{"formula": "Li5RhO4", "sg": "#12", "xc": "PBEsol+SOC", "net magnetic moment [μB/atom]": 0.20}
{"formula": "MnAu6Cd", "sg": "C2/m", "xc": "MS1", "net magnetic moment [μB/atom]": 0.55}
{"formula": "Mn2Fe3Pt5", "sg": "#123", "xc": "vdW-DF-cx", "remark": "not the ground state", "net magnetic moment [μB/atom]": 1.79}
{"formula": "Sr2MnReO6", "sg": "Fm-3m", "experiment": "Sr2MnReO6 (double perovskite, P21/c): saturation moment per atom = 0.28 μB (4.2 K, at 5 T)", "xc": "LAK", "remark": "doubtful", "net magnetic moment [μB/atom]": 0.28}
{"formula": "UAu2Si2", "sg": "#139", "xc": "optB88-vdW", "net magnetic moment [μB/atom]": 0.00}
{"formula": "MnRhTe", "sg": "F-43m", "xc": "SOGGA", "net magnetic moment [μB/atom]": 1.33}
{"formula": "KU2S6", "sg": "Immm", "xc": "r2SCAN", "remark": "doubtful: this method may have relaxed the cell to another structure than the given one", "net magnetic moment [μB/atom]": 0.56}
{"formula": "Mn2Ga2Si", "sg": "#164", "case": "-2% biaxial strain in the (0001) plane", "xc": "LDA", "net magnetic moment [μB/atom]": 0.53}
{"formula": "U3O8", "sg": "#65", "case": "+2.25% biaxial strain in the (010) plane, other dimensions held", "xc": "PBEsol", "net magnetic moment [μB/atom]": 0.18}
{"formula": "FeIr2", "sg": "#11", "xc": "BEEF-vdW", "net magnetic moment [μB/atom]": 0.00}
{"formula": "ErIrSi3", "sg": "I4mm", "case": "+1.6% uniaxial strain along [001]", "xc": "PBEsol+SOC", "net magnetic moment [μB/atom]": 0.48}
{"formula": "ReVS2Se2", "sg": "#187", "xc": "rVV10", "net magnetic moment [μB/atom]": 0.04}
{"formula": "WCo8", "sg": "#139", "xc": "PBEsol+SOC", "net magnetic moment [μB/atom]": 1.04}
{"formula": "FeCo2Ni", "sg": "#10", "xc": "AM05", "net magnetic moment [μB/atom]": 1.62}
{"formula": "Mn2SSe", "sg": "#141", "xc": "PBEsol", "remark": "not the ground state", "net magnetic moment [μB/atom]": 2.13}
{"formula": "Ti4CoAu", "sg": "#123", "xc": "r2SCAN", "net magnetic moment [μB/atom]": 0.08}